DFT results

the reaction Ti(NH2)CpCl* → TiCpCl* + NH2* on N/Ti-terminated TiN(100) | rev-vdW-DF2 | Ti-N distance in the transition state (breaking bond): 3.04 Å | magnitude of the transition state's imaginary frequency (rigid slab): 120 cm-1 | net Bader charge on the adsorbate in the transition state: -0.47 e | zero-point correction to the forward barrier: -0.02 eV